{"compound": "Si(001)–Si4O5N2 interface", "system": "Si atom (bonded to 2 O at 1.63 Å, 1 N at 1.71 Å and 1 S at 2.10 Å; bonded to the added S; 2.7 Å into the amorphous Si4O5N2 from the interface) at an N dangling bond (backed by two Si) with S in place of the N (charge 0; 4.0 Å into the amorphous Si4O5N2 from the interface) in a stack", "method": "PBEsol ΔSCF on HSE06 geometries", "remark": "atoms' shifts narrowly missed their lab check; one small model of the interface; the frozen core made Si's shifts 12% too large in test molecules; includes this model's interface dipole", "Si 2p core-level shift relative to the mean binding energy inside defect-free Si [eV]": 2.77, "Si 2p ΔBE (initial-state part, ref. mean BE inside the Si without the defect) [eV]": 1.25, "Si 2p XPS shift, screening part (ref. average peak position inside defect-free silicon) [eV]": 1.52}
{"compound": "amorphous multicomponent oxide with In, Ga and Zn cations in a mole ratio of 4:1:1", "system": "O atom (bonded to 4 In at 2.06 to 2.32 Å), defect-free, quenched sample 5", "method": "r2SCAN with semicore states", "remark": "such values missed their lab check; a learned potential made the glass; the sign means little, as η is near 1", "¹⁷O C_Q [MHz]": 2.07}